Calculated properties

At the MEAM (force field) level, Fe3Al (space group Fm-3m) (remark: without LO-TO splitting) shows a highest phonon wavenumber at q = 0 (without LO–TO splitting) of 339 1/cm.